## Pb$_2$Sn$_4$S$_3$Se$_3$ (space group #10), (110)-oriented surface, 3.6 Å film
vdW-DF2 results
remark: doubtful: it includes the strain energy of another functional's geometry
E$_{surf}$: 0.4 J m⁻²

## AlB2-type vanadium diboride, (10$\bar{1}$1)-oriented surface, 7.8 Å film
r²SCAN+D3(BJ)-ATM results
E$_{surf}$: 2.5 J m⁻²

## ScTiNi (space group #189), (10$\bar{1}$0)-oriented surface, 14.5 Å film
LDA results
remark: doubtful: it includes the strain energy of another functional's geometry
E$_{surf}$: 2.3 J m⁻²

## TiPt$_2$CuAl$_2$ (space group #10), (110)-oriented surface, 3.8 Å film
HSE06 results
remark: doubtful: it includes the strain energy of another functional's geometry
E$_{surf}$: 1.2 J m⁻²